Relaxed structures from a DFT study of the ligand transfer F* + AlCl2(CH3) → Cl* + AlFCl(CH3), which hands Cl to a top Zn atom (originally bonded to 5 F) on ZnF2(110)

They can include metastable forms and reference structures, such as a clean host or a free molecule. Learned potentials proposed many of the starting structures, and made any amorphous part.

A slab (AlCCl2F96H3Zn48), relaxed in r2SCAN+rVV10 with the first 40 atoms held:
151
Lattice="13.2354 0 0 6.6177 12.4841 0 0 0 25" pbc="T T F"
F 0.038 0 6
F 6.654 0 6
F 6.655 3.121 6
F 13.273 3.121 6
F 6.655 6.242 6
F 13.272 6.242 6
F 6.656 9.364 6
F 13.272 9.363 6
F 4.474 1.561 6.997
F 11.092 1.561 6.997
F 4.474 4.682 6.997
F 11.091 4.682 6.997
F 4.474 7.803 6.997
F 11.091 7.803 6.997
F 11.091 10.924 6.997
F 17.709 10.924 6.997
Zn 6.56 1.561 7.133
Zn 13.178 1.561 7.133
Zn 6.56 4.682 7.133
Zn 13.178 4.682 7.133
Zn 6.56 7.803 7.133
Zn 13.178 7.803 7.133
Zn 6.56 10.924 7.133
Zn 13.178 10.924 7.133
F 2.024 1.561 7.246
F 8.642 1.561 7.245
F 8.642 4.682 7.246
F 15.259 4.682 7.246
F 8.642 7.803 7.246
F 15.259 7.803 7.245
F 8.642 10.924 7.246
F 15.259 10.924 7.246
Zn 3.267 0 7.311
Zn 9.885 0 7.311
Zn 3.267 3.121 7.311
Zn 9.884 3.121 7.311
Zn 9.884 6.242 7.311
Zn 16.502 6.242 7.311
Zn 9.884 9.363 7.311
Zn 16.502 9.363 7.311
F 13.08 3.139 8.543
F 13.08 6.226 8.543
F 6.46 0.001 8.556
F 13.078 0.01 8.554
F 6.462 3.125 8.56
F 6.462 6.24 8.56
F 6.46 9.363 8.556
F 13.079 9.354 8.554
F 3.395 -0.001 9.262
F 10.019 0.029 9.263
F 3.355 3.129 9.268
F 10.034 3.158 9.295
F 3.355 6.235 9.268
F 10.035 6.206 9.295
F 10.019 9.335 9.263
F 16.63 9.365 9.262
F 1.318 1.554 10.422
F 14.553 7.809 10.422
F 7.933 10.92 10.415
F 14.55 10.929 10.415
F 7.93 1.569 10.455
Zn 13.22 3.09 10.499
F 7.936 4.682 10.498
F 14.531 4.682 10.547
Zn 13.219 6.274 10.499
F 7.93 7.794 10.455
Zn 9.92 10.921 10.536
Zn 16.538 10.927 10.536
Zn 6.615 0.008 10.559
Zn 3.305 1.556 10.556
F 5.281 1.558 10.642
Zn 9.919 1.586 10.598
Zn 6.611 3.125 10.561
Zn 3.302 4.682 10.562
F 5.278 4.682 10.639
Zn 6.611 6.239 10.561
F 5.281 7.807 10.643
Zn 9.919 7.777 10.598
Zn 16.541 7.808 10.556
Zn 6.616 9.356 10.559
Zn 13.231 9.384 10.554
Zn 6.613 12.465 10.555
F 11.923 1.55 10.665
Zn 9.925 4.682 10.699
F 11.923 7.815 10.665
F 11.907 10.93 10.66
F 18.524 10.918 10.661
F 11.959 4.682 10.769
F 9.815 9.396 11.825
F 16.434 12.452 11.825
F 3.199 0.008 11.859
F 3.23 3.116 11.861
F 9.863 3.087 11.931
F 16.466 6.248 11.861
F 9.865 6.276 11.93
F 16.433 9.356 11.859
F 13.458 2.979 12.538
F 13.457 6.385 12.539
F 6.639 3.105 12.555
F 6.639 6.259 12.555
F 6.722 9.373 12.558
F 13.43 9.412 12.556
F 6.81 12.436 12.556
F 13.338 12.475 12.557
Zn 13.35 4.681 13.494
F 11.329 4.681 13.647
F 11.283 1.486 13.693
F 11.284 7.879 13.692
Zn 3.308 0.012 13.813
Zn 3.375 3.119 13.809
Zn 3.379 6.245 13.808
Zn 9.979 9.386 13.777
Zn 16.541 9.351 13.813
Zn 16.6 12.462 13.777
F 4.553 1.539 13.939
F 8.726 4.683 13.854
F 4.554 7.827 13.937
F 11.204 10.939 13.893
F 17.822 10.907 13.892
Zn 6.681 1.549 13.984
F 8.74 1.471 13.997
Zn 13.259 1.519 13.958
Zn 9.966 3.104 13.985
F 4.564 4.681 14.004
Zn 6.702 4.682 13.985
F 15.327 4.682 13.98
Zn 9.97 6.26 13.986
Zn 6.681 7.815 13.984
Zn 13.259 7.845 13.957
F 8.74 7.891 13.997
Zn 6.662 10.919 14.006
Zn 13.28 10.929 14.006
F 15.363 10.897 14.132
F 8.746 10.953 14.132
F 2.078 1.624 14.157
F 15.314 7.737 14.158
F 13.207 0.03 15.144
F 6.619 3.112 15.108
F 13.098 3.431 15.134
F 13.097 5.926 15.136
F 6.615 6.252 15.108
F 13.211 9.332 15.143
F 6.575 9.368 15.135
F 13.191 12.48 15.134
Cl 10.463 3.071 16.221
Al 12.18 4.678 16.181
Cl 10.469 6.295 16.221
C 13.01 4.651 17.924
H 14.032 5.038 17.887
H 13.06 3.635 18.321
H 12.461 5.258 18.647

A slab (AlCCl2F96H3Zn48), relaxed in r2SCAN+rVV10 with the first 40 atoms held:
151
Lattice="13.2354 0 0 6.6177 12.4841 0 0 0 25" pbc="T T F"
F 0.038 0 6
F 6.654 0 6
F 6.655 3.121 6
F 13.273 3.121 6
F 6.655 6.242 6
F 13.272 6.242 6
F 6.656 9.364 6
F 13.272 9.363 6
F 4.474 1.561 6.997
F 11.092 1.561 6.997
F 4.474 4.682 6.997
F 11.091 4.682 6.997
F 4.474 7.803 6.997
F 11.091 7.803 6.997
F 11.091 10.924 6.997
F 17.709 10.924 6.997
Zn 6.56 1.561 7.133
Zn 13.178 1.561 7.133
Zn 6.56 4.682 7.133
Zn 13.178 4.682 7.133
Zn 6.56 7.803 7.133
Zn 13.178 7.803 7.133
Zn 6.56 10.924 7.133
Zn 13.178 10.924 7.133
F 2.024 1.561 7.246
F 8.642 1.561 7.245
F 8.642 4.682 7.246
F 15.259 4.682 7.246
F 8.642 7.803 7.246
F 15.259 7.803 7.245
F 8.642 10.924 7.246
F 15.259 10.924 7.246
Zn 3.267 0 7.311
Zn 9.885 0 7.311
Zn 3.267 3.121 7.311
Zn 9.884 3.121 7.311
Zn 9.884 6.242 7.311
Zn 16.502 6.242 7.311
Zn 9.884 9.363 7.311
Zn 16.502 9.363 7.311
F 6.471 3.141 8.547
F 6.471 6.223 8.547
F 6.48 0.011 8.555
F 13.094 0.001 8.554
F 13.091 3.123 8.557
F 13.091 6.241 8.557
F 6.48 9.352 8.555
F 13.094 9.363 8.554
F 3.371 0.003 9.262
F 9.977 0.03 9.263
F 3.409 3.132 9.268
F 9.934 3.156 9.297
F 3.409 6.232 9.268
F 9.934 6.207 9.297
F 9.977 9.334 9.264
F 16.606 9.361 9.262
F 1.317 1.563 10.458
F 7.911 1.552 10.509
Zn 6.596 3.091 10.505
F 14.56 4.683 10.456
Zn 6.596 6.272 10.506
F 7.911 7.811 10.508
F 14.553 7.801 10.459
F 7.926 10.935 10.473
Zn 9.913 10.926 10.536
F 14.543 10.912 10.474
Zn 16.531 10.921 10.535
Zn 13.213 0.01 10.561
F 5.275 1.549 10.6
Zn 3.29 1.56 10.558
Zn 9.914 1.584 10.603
F 11.906 1.568 10.635
Zn 13.217 3.126 10.56
Zn 3.299 4.682 10.566
F 7.882 4.682 10.637
Zn 13.217 6.238 10.56
F 5.276 7.814 10.601
Zn 9.914 7.78 10.603
F 11.906 7.796 10.635
Zn 16.525 7.803 10.558
Zn 6.597 9.385 10.559
Zn 13.213 9.354 10.561
F 11.898 10.915 10.602
F 18.516 10.932 10.602
Zn 13.215 12.463 10.559
F 5.301 4.682 10.721
Zn 9.913 4.681 10.701
F 11.907 4.682 10.653
F 9.873 9.405 11.824
F 16.492 12.442 11.824
F 3.272 0.014 11.868
F 3.252 3.12 11.869
F 9.881 3.087 11.93
F 16.488 6.244 11.869
F 9.879 6.276 11.93
F 16.508 9.349 11.868
F 13.389 3.113 12.549
F 13.387 6.252 12.55
F 6.529 2.979 12.551
F 6.53 6.385 12.552
F 6.593 9.42 12.565
F 13.323 9.367 12.561
F 13.209 12.427 12.565
F 6.706 12.48 12.56
Zn 6.55 4.682 13.51
F 8.569 4.679 13.727
Zn 3.346 0.018 13.824
F 8.623 1.469 13.781
Zn 3.265 3.122 13.822
F 11.176 4.679 13.758
Zn 16.499 6.243 13.822
F 8.623 7.893 13.788
Zn 16.582 9.345 13.824
Zn 9.922 9.392 13.783
Zn 16.54 12.455 13.783
F 11.173 1.475 13.872
F 4.569 4.683 13.913
F 11.172 7.887 13.87
Zn 6.65 1.521 13.976
Zn 13.228 1.547 13.98
Zn 9.945 3.099 13.987
Zn 13.199 4.682 13.972
Zn 9.944 6.261 13.985
Zn 6.65 7.843 13.977
Zn 13.226 7.817 13.982
Zn 6.637 10.927 14.02
Zn 13.255 10.922 14.02
F 17.793 10.89 13.986
F 11.175 10.958 13.985
F 2.112 1.539 14.079
F 4.591 1.635 14.067
F 15.339 4.682 14.132
F 4.591 7.728 14.069
F 15.347 7.825 14.079
F 8.712 10.944 14.064
F 15.33 10.904 14.064
F 13.187 3.113 15.097
F 13.19 6.25 15.098
F 13.212 9.366 15.144
F 19.831 12.482 15.143
F 6.599 0.033 15.162
F 6.8 3.431 15.155
F 6.807 5.932 15.158
F 6.597 9.331 15.163
Cl 9.478 3.062 16.225
Al 7.762 4.678 16.17
Cl 9.49 6.285 16.223
C 6.985 4.658 17.938
H 6.153 5.361 18.027
H 6.606 3.664 18.191
H 7.719 4.928 18.7

A slab (AlCCl2F96H3Zn48), relaxed in r2SCAN+rVV10 with the first 40 atoms held:
151
Lattice="13.2354 0 0 6.6177 12.4841 0 0 0 25" pbc="T T F"
F 0.038 0 6
F 6.654 0 6
F 6.655 3.121 6
F 13.273 3.121 6
F 6.655 6.242 6
F 13.272 6.242 6
F 6.656 9.364 6
F 13.272 9.363 6
F 4.474 1.561 6.997
F 11.092 1.561 6.997
F 4.474 4.682 6.997
F 11.091 4.682 6.997
F 4.474 7.803 6.997
F 11.091 7.803 6.997
F 11.091 10.924 6.997
F 17.709 10.924 6.997
Zn 6.56 1.561 7.133
Zn 13.178 1.561 7.133
Zn 6.56 4.682 7.133
Zn 13.178 4.682 7.133
Zn 6.56 7.803 7.133
Zn 13.178 7.803 7.133
Zn 6.56 10.924 7.133
Zn 13.178 10.924 7.133
F 2.024 1.561 7.246
F 8.642 1.561 7.245
F 8.642 4.682 7.246
F 15.259 4.682 7.246
F 8.642 7.803 7.246
F 15.259 7.803 7.245
F 8.642 10.924 7.246
F 15.259 10.924 7.246
Zn 3.267 0 7.311
Zn 9.885 0 7.311
Zn 3.267 3.121 7.311
Zn 9.884 3.121 7.311
Zn 9.884 6.242 7.311
Zn 16.502 6.242 7.311
Zn 9.884 9.363 7.311
Zn 16.502 9.363 7.311
F 13.078 3.137 8.549
F 13.083 9.348 8.549
F 13.078 0.002 8.556
F 6.455 3.123 8.553
F 6.461 6.244 8.559
F 13.086 6.243 8.559
F 6.461 9.361 8.56
F 13.08 12.482 8.553
F 3.378 3.128 9.265
F 10.041 3.152 9.261
F 3.364 6.242 9.268
F 10.033 6.269 9.288
F 10.025 9.333 9.29
F 16.607 9.357 9.268
F 10.016 12.461 9.264
F 16.641 12.481 9.258
F 1.318 1.555 10.404
F 7.937 1.568 10.417
F 7.931 4.683 10.45
F 14.562 10.938 10.41
Zn 3.304 1.556 10.54
Zn 9.925 1.561 10.526
Zn 13.23 3.101 10.523
F 14.541 4.694 10.493
Zn 13.22 6.238 10.546
F 7.936 7.801 10.487
F 14.541 7.785 10.508
Zn 13.227 9.386 10.515
F 7.933 10.916 10.451
Zn 6.617 0.013 10.558
Zn 6.612 3.125 10.551
Zn 3.304 4.681 10.56
F 5.281 4.679 10.647
Zn 9.923 4.707 10.586
Zn 6.614 6.243 10.557
F 5.281 7.803 10.646
Zn 16.539 7.803 10.56
Zn 6.614 9.359 10.562
Zn 9.923 10.902 10.593
Zn 16.543 10.924 10.562
Zn 6.621 12.474 10.563
F 11.916 1.55 10.652
F 5.288 1.564 10.657
F 11.937 4.686 10.72
Zn 9.925 7.809 10.681
F 11.941 7.795 10.733
F 11.919 10.94 10.654
F 18.523 10.925 10.658
F 3.187 0.029 11.834
F 9.84 0.003 11.848
F 9.85 3.09 11.814
F 3.198 3.128 11.861
F 9.839 6.212 11.908
F 16.464 6.241 11.863
F 9.858 9.399 11.927
F 16.454 9.36 11.864
F 13.434 3.026 12.519
F 6.707 3.113 12.548
F 13.452 9.468 12.497
F 0.137 0.001 12.569
F 6.803 0.04 12.557
F 6.649 6.232 12.551
F 6.684 9.375 12.559
F 13.428 6.205 12.673
F 11.282 7.767 13.634
F 11.284 4.631 13.726
Zn 13.302 7.914 13.746
F 11.272 10.995 13.743
Zn 3.368 0.018 13.782
Zn 3.323 3.133 13.813
Zn 9.987 3.102 13.765
Zn 13.279 4.581 13.809
Zn 3.368 6.253 13.808
Zn 16.587 9.372 13.815
Zn 16.597 12.483 13.799
F 4.588 1.583 13.883
F 11.234 1.558 13.895
F 8.729 4.591 13.922
Zn 9.944 6.223 13.942
F 8.73 7.812 13.906
F 17.833 10.93 13.908
Zn 13.301 1.53 14.019
Zn 6.678 1.584 13.988
F 4.547 4.675 13.95
Zn 6.672 4.681 13.968
F 4.57 7.819 13.969
Zn 6.696 7.808 13.984
Zn 10.019 9.368 13.971
Zn 6.701 10.918 13.994
Zn 13.292 10.984 13.997
F 8.772 1.547 14.109
F 2.136 1.586 14.147
F 15.305 4.736 14.134
F 15.335 7.781 14.075
F 15.379 10.924 14.124
F 8.769 10.984 14.077
F 6.597 0.035 15.148
F 6.587 3.137 15.125
F 13.217 3.173 15.095
F 6.624 6.236 15.108
F 13.292 9.347 15.069
F 6.623 9.362 15.13
F 19.824 12.473 15.153
F 12.88 6.706 15.403
Cl 10.144 5.914 16.286
Cl 10.55 9.219 16.263
Al 11.789 7.378 16.602
C 12.6 7.467 18.341
H 13.312 8.295 18.392
H 13.14 6.549 18.585
H 11.853 7.632 19.121

A slab (AlCCl2F96H3Zn48), relaxed in r2SCAN+rVV10 with the first 40 atoms held:
151
Lattice="13.2354 0 0 6.6177 12.4841 0 0 0 25" pbc="T T F"
F 0.038 0 6
F 6.654 0 6
F 6.655 3.121 6
F 13.273 3.121 6
F 6.655 6.242 6
F 13.272 6.242 6
F 6.656 9.364 6
F 13.272 9.363 6
F 4.474 1.561 6.997
F 11.092 1.561 6.997
F 4.474 4.682 6.997
F 11.091 4.682 6.997
F 4.474 7.803 6.997
F 11.091 7.803 6.997
F 11.091 10.924 6.997
F 17.709 10.924 6.997
Zn 6.56 1.561 7.133
Zn 13.178 1.561 7.133
Zn 6.56 4.682 7.133
Zn 13.178 4.682 7.133
Zn 6.56 7.803 7.133
Zn 13.178 7.803 7.133
Zn 6.56 10.924 7.133
Zn 13.178 10.924 7.133
F 2.024 1.561 7.246
F 8.642 1.561 7.245
F 8.642 4.682 7.246
F 15.259 4.682 7.246
F 8.642 7.803 7.246
F 15.259 7.803 7.245
F 8.642 10.924 7.246
F 15.259 10.924 7.246
Zn 3.267 0 7.311
Zn 9.885 0 7.311
Zn 3.267 3.121 7.311
Zn 9.884 3.121 7.311
Zn 9.884 6.242 7.311
Zn 16.502 6.242 7.311
Zn 9.884 9.363 7.311
Zn 16.502 9.363 7.311
F 13.087 9.376 8.546
F 13.082 12.469 8.542
F 13.075 0.001 8.558
F 6.457 3.112 8.555
F 13.078 3.127 8.56
F 6.457 6.241 8.556
F 13.083 6.25 8.564
F 6.457 9.367 8.558
F 3.4 3.098 9.263
F 10.021 3.128 9.263
F 3.397 6.241 9.261
F 10.024 6.26 9.264
F 10.044 9.399 9.286
F 16.589 9.369 9.268
F 10.036 12.454 9.291
F 16.598 12.476 9.267
F 1.31 1.559 10.448
F 7.935 1.567 10.416
F 7.934 4.685 10.413
F 14.547 4.688 10.443
F 7.93 7.807 10.432
F 14.554 7.786 10.438
Zn 6.604 0.03 10.501
Zn 3.305 4.681 10.536
Zn 13.222 9.331 10.502
F 7.937 10.924 10.48
F 14.533 10.926 10.546
Zn 3.3 1.538 10.595
Zn 9.923 1.566 10.551
F 11.9 1.565 10.649
Zn 6.614 3.14 10.555
Zn 13.23 3.119 10.56
Zn 9.92 4.686 10.552
Zn 6.619 6.249 10.562
Zn 13.231 6.226 10.584
Zn 9.919 7.821 10.575
Zn 16.544 7.798 10.557
Zn 6.617 9.365 10.56
Zn 16.542 10.924 10.561
F 18.518 10.921 10.645
Zn 19.85 12.482 10.556
F 5.306 1.569 10.674
F 5.295 4.691 10.669
F 11.906 4.686 10.683
F 5.286 7.798 10.65
F 11.923 7.785 10.674
Zn 9.928 10.929 10.688
F 11.958 10.927 10.743
F 3.213 3.154 11.819
F 9.795 6.223 11.835
F 3.219 0.037 11.921
F 9.844 0.006 11.855
F 9.797 3.108 11.856
F 16.443 6.247 11.855
F 9.839 9.321 11.895
F 16.472 9.361 11.854
F 0.037 0.005 12.548
F 6.86 0.148 12.548
F 13.462 9.218 12.529
F 13.341 3.134 12.557
F 6.815 3.171 12.558
F 6.761 6.238 12.565
F 13.406 6.206 12.627
F 6.672 9.331 12.557
F 11.332 10.947 13.532
Zn 13.361 10.921 13.5
F 4.666 1.63 13.704
F 11.272 7.757 13.694
Zn 3.365 3.135 13.773
Zn 9.916 3.101 13.81
F 11.201 4.653 13.828
Zn 3.321 6.248 13.808
Zn 9.984 6.227 13.786
Zn 16.636 9.355 13.801
Zn 16.611 12.482 13.803
F 11.167 1.576 13.916
F 4.594 4.692 13.901
F 4.578 7.769 13.926
Zn 10.006 9.362 13.927
F 8.73 10.891 13.867
Zn 3.346 0.01 13.975
Zn 13.299 1.544 13.968
F 2.117 1.646 13.966
Zn 6.638 1.597 13.955
Zn 13.273 4.646 14.021
Zn 6.67 4.682 14.01
Zn 6.705 7.786 13.997
Zn 13.263 7.792 14.011
Zn 6.709 10.907 13.985
F 15.337 10.924 13.99
F 17.811 10.921 13.976
F 15.364 4.697 14.096
F 8.783 7.747 14.114
F 15.343 7.866 14.116
F 8.693 1.49 14.173
F 8.756 4.658 14.151
F 6.599 3.082 15.143
F 13.176 3.078 15.131
F 6.591 6.23 15.141
F 6.595 9.346 15.118
F 13.118 9.632 15.094
F 6.611 12.473 15.104
F 13.007 12.104 15.156
Cl 13.144 6.288 15.696
F 10.727 9.665 15.74
Al 12.032 10.817 16.112
Cl 3.732 -0.001 16.215
C 12.701 10.677 17.915
H 13.308 9.78 18.058
H 13.316 11.537 18.19
H 11.879 10.63 18.632

A slab (AlCCl2F96H3Zn48), relaxed in r2SCAN+rVV10 with the first 40 atoms held:
151
Lattice="13.2354 0 0 6.6177 12.4841 0 0 0 25" pbc="T T F"
F 0.038 0 6
F 6.654 0 6
F 6.655 3.121 6
F 13.273 3.121 6
F 6.655 6.242 6
F 13.272 6.242 6
F 6.656 9.364 6
F 13.272 9.363 6
F 4.474 1.561 6.997
F 11.092 1.561 6.997
F 4.474 4.682 6.997
F 11.091 4.682 6.997
F 4.474 7.803 6.997
F 11.091 7.803 6.997
F 11.091 10.924 6.997
F 17.709 10.924 6.997
Zn 6.56 1.561 7.133
Zn 13.178 1.561 7.133
Zn 6.56 4.682 7.133
Zn 13.178 4.682 7.133
Zn 6.56 7.803 7.133
Zn 13.178 7.803 7.133
Zn 6.56 10.924 7.133
Zn 13.178 10.924 7.133
F 2.024 1.561 7.246
F 8.642 1.561 7.245
F 8.642 4.682 7.246
F 15.259 4.682 7.246
F 8.642 7.803 7.246
F 15.259 7.803 7.245
F 8.642 10.924 7.246
F 15.259 10.924 7.246
Zn 3.267 0 7.311
Zn 9.885 0 7.311
Zn 3.267 3.121 7.311
Zn 9.884 3.121 7.311
Zn 9.884 6.242 7.311
Zn 16.502 6.242 7.311
Zn 9.884 9.363 7.311
Zn 16.502 9.363 7.311
F 13.081 12.469 8.549
F 13.074 0.003 8.559
F 6.456 3.118 8.551
F 13.082 3.129 8.563
F 6.449 6.243 8.552
F 13.087 6.256 8.564
F 6.456 9.367 8.557
F 13.092 9.359 8.563
F 3.391 3.102 9.267
F 10.037 3.121 9.258
F 3.375 6.248 9.266
F 10.056 6.261 9.257
F 10.044 9.393 9.277
F 16.6 9.358 9.267
F 10.028 12.465 9.287
F 16.617 12.477 9.266
F 7.945 1.574 10.398
F 7.937 4.686 10.405
F 14.551 4.688 10.44
F 7.931 7.8 10.421
Zn 6.611 0.02 10.516
F 1.316 1.557 10.451
Zn 3.308 4.676 10.543
Zn 9.925 4.679 10.533
F 14.54 7.809 10.521
F 7.936 10.93 10.467
F 14.543 10.902 10.5
Zn 13.231 -0.001 10.559
Zn 3.306 1.541 10.602
Zn 9.926 1.559 10.558
Zn 6.619 3.132 10.553
Zn 13.24 3.115 10.568
Zn 6.615 6.245 10.551
Zn 13.231 6.227 10.557
Zn 9.925 7.819 10.556
Zn 16.543 7.8 10.562
Zn 6.621 9.364 10.555
Zn 13.224 9.36 10.555
Zn 16.543 10.923 10.557
F 5.302 1.577 10.657
F 11.907 1.566 10.667
F 5.292 4.685 10.661
F 11.919 4.681 10.684
F 5.287 7.8 10.654
F 11.937 7.805 10.727
Zn 9.926 10.947 10.662
F 11.939 10.912 10.722
F 18.522 10.922 10.653
F 3.198 3.147 11.842
F 9.824 3.12 11.84
F 9.813 6.22 11.808
F 3.239 0.037 11.932
F 16.447 6.244 11.857
F 9.794 9.335 11.855
F 16.472 9.364 11.855
F 16.449 12.479 11.859
F 6.84 0.101 12.491
F 0.083 0.007 12.556
F 13.394 3.12 12.575
F 6.805 3.164 12.553
F 6.736 6.237 12.551
F 13.424 6.169 12.599
F 6.689 9.343 12.551
F 13.433 9.34 12.689
F 11.266 7.769 13.639
F 11.289 10.887 13.59
Zn 9.966 0.006 13.811
F 4.655 1.62 13.784
Zn 3.368 3.126 13.79
Zn 9.987 3.115 13.79
F 11.245 4.667 13.819
Zn 3.34 6.249 13.807
Zn 9.997 6.226 13.757
Zn 9.929 9.342 13.844
Zn 16.617 9.374 13.799
Zn 13.298 11.049 13.784
F 11.224 1.558 13.884
F 4.591 4.695 13.886
F 4.566 7.795 13.936
Zn 13.268 7.753 13.871
F 8.733 10.927 13.92
F 17.815 10.941 13.94
Zn 13.326 1.535 13.989
Zn 6.687 1.633 13.985
Zn 13.301 4.634 14.033
Zn 6.688 4.71 13.988
F 8.746 7.715 14.01
Zn 6.684 7.801 13.982
Zn 6.699 10.923 13.981
Zn 10.04 12.472 13.996
F 2.163 1.599 14.103
F 8.775 1.568 14.12
F 8.789 4.673 14.119
F 15.371 4.698 14.129
F 15.33 7.854 14.09
F 15.344 10.897 14.087
F 6.708 0.018 15.057
F 6.613 3.166 15.143
F 6.574 6.255 15.13
F 6.609 9.36 15.113
F 6.618 12.471 15.133
F 13.197 3.081 15.153
F 12.86 9.793 15.408
Cl 13.123 6.369 15.651
F 10.344 9.203 15.798
Cl 10.57 12.163 16.295
Al 11.566 10.173 16.531
C 12.053 9.828 18.356
H 12.509 8.842 18.465
H 12.769 10.564 18.727
H 11.181 9.866 19.013

A slab (ClF95Zn48), relaxed in r2SCAN+rVV10 with the first 40 atoms held:
144
Lattice="13.2354 0 0 6.6177 12.4841 0 0 0 25" pbc="T T F"
F 0.038 0 6
F 6.654 0 6
F 6.655 3.121 6
F 13.273 3.121 6
F 6.655 6.242 6
F 13.272 6.242 6
F 6.656 9.364 6
F 13.272 9.363 6
F 4.474 1.561 6.997
F 11.092 1.561 6.997
F 4.474 4.682 6.997
F 11.091 4.682 6.997
F 4.474 7.803 6.997
F 11.091 7.803 6.997
F 11.091 10.924 6.997
F 17.709 10.924 6.997
Zn 6.56 1.561 7.133
Zn 13.178 1.561 7.133
Zn 6.56 4.682 7.133
Zn 13.178 4.682 7.133
Zn 6.56 7.803 7.133
Zn 13.178 7.803 7.133
Zn 6.56 10.924 7.133
Zn 13.178 10.924 7.133
F 2.024 1.561 7.246
F 8.642 1.561 7.245
F 8.642 4.682 7.246
F 15.259 4.682 7.246
F 8.642 7.803 7.246
F 15.259 7.803 7.245
F 8.642 10.924 7.246
F 15.259 10.924 7.246
Zn 3.267 0 7.311
Zn 9.885 0 7.311
Zn 3.267 3.121 7.311
Zn 9.884 3.121 7.311
Zn 9.884 6.242 7.311
Zn 16.502 6.242 7.311
Zn 9.884 9.363 7.311
Zn 16.502 9.363 7.311
F 13.077 0.003 8.558
F 6.459 3.121 8.559
F 13.084 3.125 8.565
F 6.459 6.242 8.559
F 13.087 6.243 8.572
F 6.459 9.364 8.559
F 13.084 9.36 8.565
F 13.077 12.482 8.558
F 3.416 0.002 9.263
F 10.033 -0.001 9.262
F 3.406 3.125 9.264
F 10.038 3.124 9.263
F 3.408 6.243 9.265
F 10.035 6.242 9.265
F 10.039 9.361 9.263
F 16.641 9.36 9.264
F 1.326 1.562 10.434
F 7.944 1.56 10.424
F 7.944 4.682 10.428
F 7.943 7.802 10.427
F 7.943 10.925 10.425
F 14.563 10.923 10.436
F 14.56 4.692 10.463
F 14.56 7.794 10.463
Zn 0.005 0.001 10.555
Zn 6.623 0 10.555
Zn 3.315 1.562 10.557
Zn 9.932 1.559 10.553
Zn 6.626 3.122 10.56
Zn 13.242 3.124 10.564
Zn 3.316 4.683 10.56
Zn 9.932 4.682 10.56
Zn 6.624 6.242 10.56
Zn 13.239 6.243 10.591
Zn 9.932 7.802 10.561
Zn 16.551 7.802 10.56
Zn 6.626 9.363 10.559
Zn 13.242 9.362 10.565
Zn 9.932 10.925 10.554
Zn 16.551 10.923 10.556
F 5.302 1.563 10.68
F 11.92 1.563 10.687
F 5.303 4.681 10.684
F 11.921 4.688 10.701
F 5.303 7.803 10.684
F 11.921 7.797 10.699
F 11.92 10.923 10.686
F 18.539 10.923 10.683
F 3.209 0.002 11.848
F 3.22 3.121 11.849
F 9.813 3.115 11.842
F 9.809 9.369 11.842
F 16.463 9.365 11.849
F 16.453 12.483 11.847
F 9.813 6.242 11.85
F 16.464 6.243 11.854
F 6.795 0.011 12.553
F 6.793 3.129 12.562
F 13.412 3.118 12.563
F 6.784 6.243 12.562
F 13.395 6.241 12.632
F 6.791 9.356 12.561
F 13.413 9.365 12.564
F 6.791 12.474 12.554
Zn 3.366 0.003 13.802
Zn 3.366 3.119 13.8
Zn 9.968 3.113 13.794
F 11.227 4.656 13.784
Zn 3.361 6.242 13.806
Zn 10.006 6.241 13.802
F 11.228 7.828 13.784
Zn 9.971 9.37 13.794
Zn 16.601 9.365 13.802
F 11.22 10.93 13.842
Zn 16.6 12.481 13.801
F 4.611 1.565 13.858
F 11.219 1.554 13.854
F 4.606 4.684 13.883
F 4.605 7.8 13.889
F 17.844 10.918 13.868
Zn 13.306 1.531 13.97
Zn 6.689 1.572 13.989
Zn 13.296 4.649 14.016
Zn 6.695 4.684 13.993
Zn 6.696 7.794 13.992
Zn 13.297 7.835 14.019
Zn 6.688 10.908 13.987
Zn 13.304 10.95 13.968
F 2.161 1.557 14.124
F 8.77 1.556 14.125
F 8.788 4.687 14.14
F 15.386 4.674 14.093
F 8.789 7.794 14.14
F 15.385 7.812 14.092
F 8.773 10.926 14.13
F 15.392 10.928 14.115
F 6.573 0.013 15.119
F 6.592 3.126 15.126
F 13.207 3.064 15.123
F 6.604 6.239 15.129
F 6.611 9.352 15.126
F 13.198 9.419 15.125
F 19.832 12.465 15.119
Cl 13.115 6.241 15.674
